DFT results

binary-encounter-Bethe (BEB) theory on Hartree-Fock orbitals with an ωB97M-V threshold gives gaseous Zr(NH2)(NMe2)2 (name: amidobis(dimethylamido)zirconium) (remark: not checked against measurements; Hartree-Fock's electronic state may differ from DFT's) a total electron impact ionisation cross-section at 50 eV of 22.1 Å², a total electron impact ionisation cross-section at 70 eV of 23.3 Å², a total electron impact ionisation cross-section at 100 eV of 22.6 Å², a total electron impact ionisation cross-section at 200 eV of 18.0 Å², a total electron impact ionisation cross-section at 500 eV of 10.5 Å² and a total electron impact ionisation cross-section at 1000 eV of 6.39 Å².

binary-encounter-Bethe (BEB) theory on Hartree-Fock orbitals with an ωB97M-V threshold gives gaseous BI2 (name: boron diiodide) (remark: not checked against measurements) a total electron impact ionisation cross-section at 50 eV of 12.2 Å², a total electron impact ionisation cross-section at 70 eV of 12.0 Å², a total electron impact ionisation cross-section at 100 eV of 11.0 Å², a total electron impact ionisation cross-section at 200 eV of 7.94 Å², a total electron impact ionisation cross-section at 500 eV of 4.34 Å² and a total electron impact ionisation cross-section at 1000 eV of 2.56 Å².

binary-encounter-Bethe (BEB) theory on Hartree-Fock orbitals with an ωB97M-V threshold gives gaseous Zn(allyl) (name: (allyl)zinc) (remark: not checked against measurements) a total electron impact ionisation cross-section at 50 eV of 10.5 Å², a total electron impact ionisation cross-section at 70 eV of 11.0 Å², a total electron impact ionisation cross-section at 100 eV of 10.6 Å², a total electron impact ionisation cross-section at 200 eV of 8.49 Å², a total electron impact ionisation cross-section at 500 eV of 5.20 Å² and a total electron impact ionisation cross-section at 1000 eV of 3.25 Å².

binary-encounter-Bethe (BEB) theory on Hartree-Fock orbitals with an ωB97M-V threshold gives gaseous Rh(allyl)2 (name: bis(allyl)rhodium) (remark: not checked against measurements; its ionization threshold is unsure; Hartree-Fock's electronic state may differ from DFT's) a total electron impact ionisation cross-section at 50 eV of 19.0 Å², a total electron impact ionisation cross-section at 70 eV of 20.1 Å², a total electron impact ionisation cross-section at 100 eV of 19.7 Å², a total electron impact ionisation cross-section at 200 eV of 15.8 Å², a total electron impact ionisation cross-section at 500 eV of 9.35 Å² and a total electron impact ionisation cross-section at 1000 eV of 5.69 Å².